{"formula": "tetragonal BaTiO3", "sg": "P4mm, #99", "case": "+0.75% equibiaxial strain in (100)", "xc": "PBEsol", "total energy per atom referenced to zero strain [meV per atom]": 1.031, "mean in-plane stress σ_∥ (positive = tensile) [GPa]": 1.704}
{"formula": "B1 KF", "case": "+2.4% equibiaxial strain in (001)", "xc": "LDA", "total energy per atom referenced to zero strain [meV per atom]": 4.892, "mean in-plane stress σ_∥ (positive = tensile) [GPa]": 2.196}